Simulation summary

Within r2SCAN meta-GGA, ScSn (No. 62) is found to have an ε′(633 nm) of 5.5 and an absorptive part ε_2 of the complex permittivity for 633 nm light of 17.

Within r2SCAN meta-GGA, La2RhAg (No. 160) is found to have an ε′(633 nm) of 0.51 and an absorptive part ε_2 of the complex permittivity for 633 nm light of 17.

La6P3TeS2 (C2/m) was studied in r2SCAN+rVV10, where its ε′(633 nm) equals 4.9 and its absorptive part ε_2 of the complex permittivity for 633 nm light equals 0.99.

Within r2SCAN meta-GGA, CaPd4In2Al (R-3m) is found to have an ε′(633 nm) of -7.8 and an absorptive part ε_2 of the complex permittivity for 633 nm light of 8.8.

Within r2SCAN meta-GGA, Ba2SrPd2 (No. 71) is found to have an ε′(633 nm) of -0.33 and an absorptive part ε_2 of the complex permittivity for 633 nm light of 10.

Within r2SCAN+rVV10, TlAuSnTe2 (No. 13) is found to have an ε′(633 nm) of 12 and an absorptive part ε_2 of the complex permittivity for 633 nm light of 18.

Fe2RuGa (P4/mmm) was studied in r2SCAN meta-GGA, where its ε′(633 nm) equals -4.0 and its absorptive part ε_2 of the complex permittivity for 633 nm light equals 26.

ScCoRuAl (No. 216) was studied in r2SCAN meta-GGA, where its ε′(633 nm) equals -1.8 and its absorptive part ε_2 of the complex permittivity for 633 nm light equals 11.

Within r2SCAN meta-GGA, SrRuPF (No. 129) is found to have an ε′(633 nm) of 13 and an absorptive part ε_2 of the complex permittivity for 633 nm light of 13.

Within r2SCAN meta-GGA, Au8GaAl2 (No. 12) is found to have an ε′(633 nm) of -12 and an absorptive part ε_2 of the complex permittivity for 633 nm light of 23.

MgAg2Ga6 (No. 191) was studied in r2SCAN meta-GGA, where its ε′(633 nm) equals -40 and its absorptive part ε_2 of the complex permittivity for 633 nm light equals 17.

Within r2SCAN meta-GGA, SrCu3Ga2 (No. 63) is found to have an ε′(633 nm) of -11 and an absorptive part ε_2 of the complex permittivity for 633 nm light of 17.

Y4RhGa12 (Im-3m) was studied in r2SCAN meta-GGA, where its ε′(633 nm) equals -4.7 and its absorptive part ε_2 of the complex permittivity for 633 nm light equals 24.

ordered Hf0.75Zr0.25As0.5P0.5 (No. 156) was studied in r2SCAN meta-GGA, where its ε′(633 nm) equals 3.0 and its absorptive part ε_2 of the complex permittivity for 633 nm light equals 16.

WFe2Ir (No. 123) was studied in r2SCAN meta-GGA, where its ε′(633 nm) equals -0.18 and its absorptive part ε_2 of the complex permittivity for 633 nm light equals 37.

Within r2SCAN meta-GGA, Ca4PtN (No. 15) is found to have an ε′(633 nm) of -1.3 and an absorptive part ε_2 of the complex permittivity for 633 nm light of 5.4.